With DFT (PBEsol), we obtain for Ti2NbMn3 in P4/mmm (-2.25% uniaxial strain along [001], other dimensions held) a reflectance at 589 nm of 62.16 %, a n at 589 nm of 4.793, an Im(ñ) at 589 nm of 4.136, a n at 193 nm of 0.748 and an Im(ñ) at 193 nm of 2.721.
Calculations on Ti6Co5Pd in Immm with DFT (r2SCAN) yield an average volume per atom of 14 Å³ per atom.
Calculations on Fe6Si in R-3m (FM spin arrangement) with DFT-LDA yield a total magnetic moment per atom of 1.8 μB per atom.
With rigid-ion Morse (force field), we obtain for enstatite (magnesium metasilicate) (sheared by +1.5% between the [010] and [001] axes) a strain energy of 0.405 meV atom⁻¹ and a shear stress σ_s of 0.802 GPa.
With DFT (r2SCAN), we obtain for In2GaPBi2 in I-4m2 a formation energy of -0.1 eV atom⁻¹.
Calculations on CoCu4 in P42/m with MACE-MPA-0 (machine-learned potential) yield a VRH shear modulus G of 54.15 GPa, a VRH-averaged elastic modulus E of 143.5 GPa, an elastic stiffness constant C11 of 195.1 GPa, an elastic stiffness constant C12 of 96.78 GPa, an elastic stiffness constant C13 of 116.6 GPa and an elastic stiffness constant C33 of 178.2 GPa.
Calculations on RbCaSbI6 in P312 with PBEsol0 yield an average volume per atom of 47 Å³ per atom.
With HSE06+D3(BJ), we obtain for C14H10N4Te4 in P-1 (at 1 GPa) an average DOS within approximately ±0.4 eV of the Fermi level of 0.106 states/eV per atom.
Calculations on Ti6In2N in P-3m1 (at 3 GPa) with DFT (r2SCAN) yield an average DOS within approximately ±0.2 eV of the Fermi level of 1.054 states/eV per atom.
With MVS, we obtain for UAsTe in I4/mmm an average DOS within approximately ±0.2 eV of the Fermi level of 1.282 states/eV per atom, a spin polarisation near the Fermi level of 86.75 % and a maximum site-projected spin moment of 2.389 Bohr magnetons. Experimentally, UAsTe (I4/mmm) has an ordered moment of 1.29 μB (for U, neutron diffraction).
Calculations on AuSbSn in R-3m with DFT-LDA yield an average volume per atom of 25 Å³ per atom.
With MACE-MPA-0 (machine-learned potential), we obtain for Ga8Te3Se in Amm2 an average volume per atom of 24 Å³ per atom.
Calculations on BaMg2Si2O7 in C2/c (+1% uniaxial strain parallel to [100]) with hybrid DFT (HSE06) yield a theoretical energy band gap of 6.4 eV.
With DFT (r2SCAN), we obtain for Ni3AgSn2Sb in Cm (under 16 GPa) a unit-cell parameter a of 11.58 Å, a unit-cell edge length b of 3.995 Å, a cell parameter along the c axis of 4.908 Å, a density ρ of 9.871 g cm⁻³, an average nearest-neighbour interatomic distance of 2.460 Å and a smallest first-neighbour distance of nickel of 2.415 Å.
With hybrid DFT (HSE06), we obtain for Ca2SnPbAsP in P4mm ((001) biaxial strain, ε = +1%) an average DOS within approximately ±0.2 eV of the Fermi level of 0.209 states/eV per atom, a strain energy of 2.057 meV atom⁻¹ and a mean biaxial stress (tension positive) of 1.147 GPa.
With hybrid DFT (HSE06), we obtain for VWRh10 in Imm2 a theoretical energy band gap of 0.0 eV.